{"compound": "Sr₈CuIn₂", "space_group": "C2/m", "method": "r²SCAN", "V/N [Å^3/atom]": 40.0}
{"compound": "CaCuSb", "space_group": "P63/mmc", "method": "HSE06 + SOC", "conduction-band effective mass along the lightest axis [m₀]": 0.37, "electron effective mass along the heaviest direction [m₀]": 0.85, "density of states effective mass for electrons [m₀]": 2.1, "effective conduction band density of states (300 K) [cm^-3]": 7.6e+19, "hole eff. mass [m₀]": 0.12, "hole effective mass along the lightest direction [m₀]": 0.090}
{"compound": "K₂B₂S₇", "space_group": "C2/c", "method": "r²SCAN", "magnitude of the B quadrupole coupling constant [MHz]": 0.205, "highest-frequency B NQR line [MHz]": 0.117}
{"compound": "Na2PbOsO6", "space_group": "C2/m", "method": "HSE06", "theoretical smallest valence-to-conduction band separation at the same k-point [eV]": 0.68, "bandgap calculated with spin–orbit coupling (SOC) [eV]": 0.31, "theoretical Eg^dir (with SOC) [eV]": 0.53}
{"compound": "Cu₂ScGaO₄", "space_group": "P3̄m1", "method": "r²SCAN", "occupation n_3d per Cu atom": 9.6, "Cu 3d-band center vs. VBM (occupied states) [eV]": -1.39, "occupation n_3d per Sc atom": 1.2, "Sc 3d-band center vs. VBM (occupied states) [eV]": -4.61, "occupation n_4s per Ga atom": 0.6, "Ga 4s-band center vs. VBM (occupied states) [eV]": -7.48}
{"compound": "Lu11Y5O24", "space_group": "C2", "method": "r²SCAN", "elastic constant C46 [GPa]": -0.1}
{"compound": "RbNaUBr6", "space_group": "P-31c", "method": "r2SCAN+U", "energy above the ground-state hull [meV per atom]": 11, "crystallographic density Dx [g/cm3]": 3.82}
{"compound": "VRh₂", "space_group": "Pnma", "method": "r²SCAN", "avg. Bader vol. (V) [Å3]": 8.9, "avg. Bader vol. (Rh) [Å3]": 16.0}
{"compound": "Sr₂Pd₆SnAs", "space_group": "R3̄m", "method": "r²SCAN", "V/N [Å^3/atom]": 22.3}
{"compound": "2H-CuInO2", "space_group": "P63/mmc", "method": "r²SCAN", "occupation n_2p per O atom": 5.0, "O 2p-band center vs. VBM (occupied states) [eV]": -4.39}
{"compound": "MgV₂O₂(PO₄)₂", "space_group": "P1", "method": "HSE06", "magnitude of the largest V magnetic moment within atomic spheres [μB]": 0.75}
{"compound": "Ti₃SiN", "space_group": "Cmcm", "method": "r²SCAN", "V/N [Å^3/atom]": 13.0}